When the molybdenum silicide MoSi$_2$ [I4/mmm] (C11b, [100](011) shear, all other σ$_{ij}$ = 0) is calculated with r2SCAN meta-GGA (remark: past the first instability in r2SCAN), the d(Mo–Si) of the most stretched bond at shear strain γ = 17.5% is 2.934 angstrom, the d(Mo–Si) of the most stretched bond at shear strain γ = 19.2% is 3.004 angstrom and the d(Mo–Si) of the most stretched bond at shear strain γ = 21% is 3.089 angstrom.